Calculated properties

According to MACE-MPA-0 (machine-learned potential), a (11-20) slab of strontium magnesium arsenide SrMg2As2 (P-3m1) (4.4 Å thick layer) has a specific surface energy of 0.69 J m-2.
According to HSE12s, a sheet of Hf2VS3Se3 (Cm) (2 layers) has a net magnetization of 0.17 Bohr magnetons per atom.